Calculated properties

formula & space group & system & method & remark & result \\
\hline
Mg13 O14 & R3̄, rhombohedral & - & r2SCAN meta-GGA & - & heat of formation -2.78 eV/atom \\
PdSnS4 & R-3m & - & r2SCAN+rVV10 & - & heat of formation -0.37 eV/atom \\
NiAs-type MgTe & P63/mmc & - & r2SCAN meta-GGA & - & bulk modulus B 50 GPa \\
Ca4 Ir1 Zr1 & P4/nmm, tetragonal & wavelength: 633, thickness: 10 & PBEsol, for the best-conducting or the mean polarisation & above a zero of ε1 at 2.39 eV that is too damped to count & Epl of the lowest plasmon mode (best-conducting or average polarization) 10.26 eV \\